Calculated properties

gas-phase reaction Hf(CH2Ph)Cl3 → HfCl3 + CH2Ph; a collision-limit estimate on CCSD(T)//PBE0-D3(BJ) (remark: not checked against measurements); log10 of an upper bound on the high-pressure rate constant in s⁻¹ (200 °C) -12.4; log10 of an upper bound on the high-pressure rate constant in s⁻¹ (300 °C) -6.9; log10 of an upper bound on the high-pressure rate constant in s⁻¹ (400 °C) -3.0
gas-phase reaction [La(NEtMe)3]2 → 2 La(NEtMe)3; a collision-limit estimate on ωB97M(2)//PBE0-D3(BJ) (remark: not checked against measurements); log10 of an upper bound on the high-pressure rate constant in s⁻¹ (200 °C) -3.4; log10 of an upper bound on the high-pressure rate constant in s⁻¹ (300 °C) 0.8; log10 of an upper bound on the high-pressure rate constant in s⁻¹ (400 °C) 3.8
the gas-phase reaction La(tBu)3 → La(tBu)2 + tBu; a collision-limit estimate on PBE0-D3(BJ) (remark: not checked against measurements); log10 of an upper bound on the high-pressure rate constant in s⁻¹ (200 °C) -4.3; log10 of an upper bound on the high-pressure rate constant in s⁻¹ (300 °C) 0.0; log10 of an upper bound on the high-pressure rate constant in s⁻¹ (400 °C) 2.9
gas-phase reaction RhCp(vtms)(CO) → RhCp(CO) + SiMe3(vinyl), vtms: vinyltrimethylsilane; a collision-limit estimate on PBE0-D3(BJ) (remark: not checked against measurements; a ground state's spin is unsure); log10 of an upper bound on the high-pressure rate constant in s⁻¹ (200 °C) -2.5; log10 of an upper bound on the high-pressure rate constant in s⁻¹ (300 °C) 1.5; log10 of an upper bound on the high-pressure rate constant in s⁻¹ (400 °C) 4.4
gas-phase reaction SeBr → Se + Br; a collision-limit estimate on PBE0-D3(BJ) (remark: not checked against measurements); log10 of an upper bound on the high-pressure rate constant in s⁻¹ (200 °C) -11.3; log10 of an upper bound on the high-pressure rate constant in s⁻¹ (300 °C) -6.7; log10 of an upper bound on the high-pressure rate constant in s⁻¹ (400 °C) -3.5
gas-phase reaction HfCl4 → HfCl3 + Cl; a collision-limit estimate on ωB97M-V//PBE0-D3(BJ) (remark: not checked against measurements); log10 of an upper bound on the high-pressure rate constant in s⁻¹ (200 °C) -38.2; log10 of an upper bound on the high-pressure rate constant in s⁻¹ (300 °C) -28.6; log10 of an upper bound on the high-pressure rate constant in s⁻¹ (400 °C) -21.8
the gas-phase reaction [Y(vinyl)3]2 → 2 Y(vinyl)3; a collision-limit estimate on ωB97M-V//PBE0-D3(BJ) (remark: not checked against measurements); log10 of an upper bound on the high-pressure rate constant in s⁻¹ (200 °C) -2.1; log10 of an upper bound on the high-pressure rate constant in s⁻¹ (300 °C) 1.7; log10 of an upper bound on the high-pressure rate constant in s⁻¹ (400 °C) 4.3
gas-phase reaction Ag(dmap) → Ag + dmap, dmap: 1-dimethylamino-2-propoxo; a collision-limit estimate on ωB97M(2)//PBE0-D3(BJ) (remark: not checked against measurements); log10 of an upper bound on the high-pressure rate constant in s⁻¹ (200 °C) -8.0; log10 of an upper bound on the high-pressure rate constant in s⁻¹ (300 °C) -3.7; log10 of an upper bound on the high-pressure rate constant in s⁻¹ (400 °C) -0.6
the gas-phase reaction Pd(CO)4 → Pd(CO)3 + CO; a collision-limit estimate on r2SCAN-D4//PBE0-D3(BJ) (remark: not checked against measurements); log10 of an upper bound on the high-pressure rate constant in s⁻¹ (200 °C) 11.3; log10 of an upper bound on the high-pressure rate constant in s⁻¹ (300 °C) 12.4
gas-phase reaction TaI3 → TaI2 + I; a collision-limit estimate on ωB97M(2)//PBE0-D3(BJ) (remark: not checked against measurements; a ground state's spin is unsure); log10 of an upper bound on the high-pressure rate constant in s⁻¹ (200 °C) -20.1; log10 of an upper bound on the high-pressure rate constant in s⁻¹ (300 °C) -13.9; log10 of an upper bound on the high-pressure rate constant in s⁻¹ (400 °C) -9.5
gas-phase reaction BiFCl2 → BiCl2 + F; a collision-limit estimate on ωB97M(2)//PBE0-D3(BJ) (remark: not checked against measurements); log10 of an upper bound on the high-pressure rate constant in s⁻¹ (200 °C) -27.6; log10 of an upper bound on the high-pressure rate constant in s⁻¹ (300 °C) -19.9; log10 of an upper bound on the high-pressure rate constant in s⁻¹ (400 °C) -14.5
gas-phase reaction Os(CO)5 → Os(CO)4 + CO; a collision-limit estimate on PBE0-D3(BJ) (remark: not checked against measurements); log10 of an upper bound on the high-pressure rate constant in s⁻¹ (200 °C) -3.2; log10 of an upper bound on the high-pressure rate constant in s⁻¹ (300 °C) 0.5; log10 of an upper bound on the high-pressure rate constant in s⁻¹ (400 °C) 3.1
gas-phase reaction [Sr(NMe2)2]2 → 2 Sr(NMe2)2; a collision-limit estimate on PBE0-D3(BJ) (remark: not checked against measurements); log10 of an upper bound on the high-pressure rate constant in s⁻¹ (200 °C) -8.9; log10 of an upper bound on the high-pressure rate constant in s⁻¹ (300 °C) -4.1; log10 of an upper bound on the high-pressure rate constant in s⁻¹ (400 °C) -0.7
gas-phase reaction Mo(iBu)F5 → MoF5 + iBu; a collision-limit estimate on ωB97M-V//PBE0-D3(BJ) (remark: not checked against measurements); log10 of an upper bound on the high-pressure rate constant in s⁻¹ (200 °C) 9.9; log10 of an upper bound on the high-pressure rate constant in s⁻¹ (300 °C) 11.8; log10 of an upper bound on the high-pressure rate constant in s⁻¹ (400 °C) 13.1
gas-phase reaction Rh(EtCp)(chd) → Rh(EtCp) + chd, chd: 1,3-cyclohexadiene; a collision-limit estimate on CCSD(T)//PBE0-D3(BJ) (remark: not checked against measurements); log10 of an upper bound on the high-pressure rate constant in s⁻¹ (200 °C) -18.9; log10 of an upper bound on the high-pressure rate constant in s⁻¹ (300 °C) -11.8; log10 of an upper bound on the high-pressure rate constant in s⁻¹ (400 °C) -6.9
the gas-phase reaction In(thd) → In + thd, thd: 2,2,6,6-tetramethyl-3,5-heptanedionato; a collision-limit estimate on ωB97M-V//PBE0-D3(BJ) (remark: not checked against measurements; spin-orbit coupling is treated only roughly); log10 of an upper bound on the high-pressure rate constant in s⁻¹ (200 °C) -24.2; log10 of an upper bound on the high-pressure rate constant in s⁻¹ (300 °C) -16.9; log10 of an upper bound on the high-pressure rate constant in s⁻¹ (400 °C) -11.7
gas-phase reaction InBr3(PMe3) → InBr3 + PMe3; a collision-limit estimate on CCSD(T)//PBE0-D3(BJ) (remark: not checked against measurements); log10 of an upper bound on the high-pressure rate constant in s⁻¹ (200 °C) 3.1; log10 of an upper bound on the high-pressure rate constant in s⁻¹ (300 °C) 5.7; log10 of an upper bound on the high-pressure rate constant in s⁻¹ (400 °C) 7.6
the gas-phase reaction AlH2Br → AlH2 + Br; a collision-limit estimate on ωB97M-V//PBE0-D3(BJ) (remark: not checked against measurements); log10 of an upper bound on the high-pressure rate constant in s⁻¹ (200 °C) -31.3; log10 of an upper bound on the high-pressure rate constant in s⁻¹ (300 °C) -23.0; log10 of an upper bound on the high-pressure rate constant in s⁻¹ (400 °C) -17.2
gas-phase reaction Si2Cl6 → SiCl3 + SiCl3; a collision-limit estimate on CCSD(T)//PBE0-D3(BJ) (remark: not checked against measurements); log10 of an upper bound on the high-pressure rate constant in s⁻¹ (200 °C) -16.0; log10 of an upper bound on the high-pressure rate constant in s⁻¹ (300 °C) -9.7; log10 of an upper bound on the high-pressure rate constant in s⁻¹ (400 °C) -5.3
gas-phase reaction Ru(CO)4(PF3) → Ru(CO)3(PF3) + CO; a collision-limit estimate on PBE0-D3(BJ) (remark: not checked against measurements); log10 of an upper bound on the high-pressure rate constant in s⁻¹ (200 °C) 0.9; log10 of an upper bound on the high-pressure rate constant in s⁻¹ (300 °C) 3.8; log10 of an upper bound on the high-pressure rate constant in s⁻¹ (400 °C) 5.8
gas-phase reaction [YH3]2 → 2 YH3; a collision-limit estimate on PBE0-D3(BJ) (remark: not checked against measurements); log10 of an upper bound on the high-pressure rate constant in s⁻¹ (200 °C) -12.9; log10 of an upper bound on the high-pressure rate constant in s⁻¹ (300 °C) -7.3; log10 of an upper bound on the high-pressure rate constant in s⁻¹ (400 °C) -3.3
gas-phase reaction GaMe2(OEt) → GaMe2 + OEt; a collision-limit estimate on ωB97M(2)//PBE0-D3(BJ) (remark: not checked against measurements); log10 of an upper bound on the high-pressure rate constant in s⁻¹ (200 °C) -25.2; log10 of an upper bound on the high-pressure rate constant in s⁻¹ (300 °C) -17.4; log10 of an upper bound on the high-pressure rate constant in s⁻¹ (400 °C) -11.9
gas-phase reaction Hf(NHMe)(OMe)3 → Hf(OMe)3 + NHMe; a collision-limit estimate on r2SCAN-D4//PBE0-D3(BJ) (remark: not checked against measurements); log10 of an upper bound on the high-pressure rate constant in s⁻¹ (200 °C) -20.5; log10 of an upper bound on the high-pressure rate constant in s⁻¹ (300 °C) -13.3; log10 of an upper bound on the high-pressure rate constant in s⁻¹ (400 °C) -8.3
gas-phase reaction Si(nBu)F3 → SiF3 + nBu; a collision-limit estimate on r2SCAN-D4//PBE0-D3(BJ) (remark: not checked against measurements); log10 of an upper bound on the high-pressure rate constant in s⁻¹ (200 °C) -21.7; log10 of an upper bound on the high-pressure rate constant in s⁻¹ (300 °C) -14.4; log10 of an upper bound on the high-pressure rate constant in s⁻¹ (400 °C) -9.2